Computed values

1. rhombohedral ZnTiO₃(0001)/corundum-type Mg₄Nb₂O₉(0001) interface: r2SCAN+rVV10 with HSE06 band edges valence offset (film less substrate) -0.04 eV, conduction offset (film less substrate) -0.52 eV